Calculated properties

undercoordinated C atom with three Si neighbours near the interface of 4H-SiC/SiO2 on the polar faces of the 4H-SiC, 0.8 Å into the 4H-SiC from interface 2, the C face, (000-1), of 4H-SiC against SiO2, total charge +1, reaction: among the atoms of C-H + H in a bond of the channel, a step that breaks C-H and Si-H and forms C-H and C-Si by HISS + transition-state theory with a kT/h prefactor (remark: one path at one site in one model; a more direct path may be much lower; the reactants have a lower arrangement; the same calculation in HSE06 missed its lab check) -> log10 of the zero-point-corrected forward rate per second (at 125 °C) 3.7, log10 of the zero-point-corrected forward rate per second (at 400 °C) 7.7
a regular Si-N bond near the interface of nitrided SiO2 on Si(001), 1.5 Å into the amorphous SiO2 from interface 1, total charge 0, reaction: Si-N + H2 → Si-H + H-N by r²SCAN+rVV10 + transition-state theory with a kT/h prefactor (remark: one path at one site in one model; may include a change elsewhere in the stack; the reactants have a lower arrangement; not checked against measurements) -> log10 of the zero-point-corrected forward rate per second (at 125 °C) -11.5, log10 of the zero-point-corrected forward rate per second (at 400 °C) -1.3
Si DB backed by three O atoms near the Si0.75Ge0.25(001)/SiO2 interface, Si0.75Ge0.25 strained to Si, 3.6 Å into the amorphous SiO2 from interface 2, total charge 0, reaction: Si-H + HCl → Si-Cl + H2 by RPBE + transition-state theory with a kT/h prefactor (remark: one path at one site in one model; not checked against measurements) -> log10 of the zero-point-corrected forward rate per second (at 125 °C) -4.6, log10 of the zero-point-corrected forward rate per second (at 400 °C) 2.8, log10 of the zero-point-corrected reverse rate per second (at 125 °C) -10.5, log10 of the zero-point-corrected reverse rate per second (at 400 °C) -0.7
Si dangling bond with two Si and one O back bonds near the Si(001)/HfSiO4 interface, 0.7 Å into the Si from interface 1, the upper (001) face of Si against HfSiO4, total charge 0, reaction: Si• + H2 → Si-H + H by HSE06 + transition-state theory with a kT/h prefactor (remark: one path at one site in one model; the released atom ends up bonded, not free; this method missed its lab check) -> log10 of the zero-point-corrected forward rate per second (at 125 °C) 5.8, log10 of the zero-point-corrected forward rate per second (at 400 °C) 8.9
V_O defect in the interface region of a-SiO2 on a-InGaZnO4, 6.4 Å into the amorphous InGaZnO4 from interface 1, total charge +2, reaction: H in the O vacancy + H on a nearby anion → the vacancy + H2 by HISS + transition-state theory with a kT/h prefactor (remark: one path at one site in one model; the reactants have a lower arrangement; not checked against measurements) -> log10 of the zero-point-corrected forward rate per second (at 125 °C) 0.5, log10 of the zero-point-corrected forward rate per second (at 400 °C) 5.8
Ge3≡Ge• dangling bond near the GeO2/Ge(001) interface, 0.9 Å into the Ge from interface 1, total charge 0, reaction: Ge-H + H′2 → Ge-H′ + HH′ by r²SCAN + transition-state theory with a kT/h prefactor (remark: one path at one site in one model; not checked against measurements) -> log10 of the zero-point-corrected forward rate per second (at 125 °C) -22.5, log10 of the zero-point-corrected forward rate per second (at 400 °C) -7.8, log10 of the zero-point-corrected reverse rate per second (at 125 °C) -23.2, log10 of the zero-point-corrected reverse rate per second (at 400 °C) -8.2
V_O defect in the interface region of a-Al2O3 on a-InGa3Zn2O8, 1.1 Å into the amorphous InGa3Zn2O8 from interface 1, total charge 0, reaction: the O vacancy + H2 → 2 H on its cations by HISS + transition-state theory with a kT/h prefactor (remark: one path at one site in one model; not checked against measurements) -> log10 of the zero-point-corrected forward rate per second (at 125 °C) 4.4, log10 of the zero-point-corrected forward rate per second (at 400 °C) 8.1, log10 of the zero-point-corrected reverse rate per second (at 125 °C) -11.3, log10 of the zero-point-corrected reverse rate per second (at 400 °C) -1.2
ordinary Si–Si bond in the vicinity of the Si(001)/Si4O5N2 interface, 1.0 Å into the Si from interface 1, total charge 0, reaction: Si-Si + NH3 → Si-NH2 + H-Si by HSE06 + transition-state theory with a kT/h prefactor (remark: one path at one site in one model; not checked against measurements) -> log10 of the zero-point-corrected forward rate per second (at 125 °C) -15.2, log10 of the zero-point-corrected forward rate per second (at 400 °C) -3.5, log10 of the zero-point-corrected reverse rate per second (at 125 °C) -7.3, log10 of the zero-point-corrected reverse rate per second (at 400 °C) 1.2